Q: What does SCAN give for InGaAl4P4As2 (space group C2, No. 5) (remark: doubtful: it includes the strain energy of another functional's geometry)?
A: The energy of mixing from GaAl2P2As and InAl2P2As in the Imm2 structure is 1.357 meV/atom.